Calculated properties

crystal; symmetry; case; functional; result
Au3Pt; #139; -; DFT-r2SCAN; "density of states within about 0.2 eV of the Fermi level 0.299 states/eV per atom; mean Fermi velocity 9.621 10⁵ m/s; Drude plasma energy (mean over directions) 6.904 eV; Drude plasma energy (in the basal plane) 6.667 eV; Drude plasma energy (along c) 7.355 eV; resistivity times mean free path, ρλ (mean over directions) 11.06 10⁻¹⁶ Ω m²"
Ca2FeCo3Si2P2; #5; under biaxial strain of -1.2% in the (001) plane; DFT-r2SCAN; "density of states within about 0.2 eV of the Fermi level 0.412 states/eV per atom; energy relative to the unstrained cell 3.630 meV/atom; mean in-plane stress, positive in tension -3.490 GPa"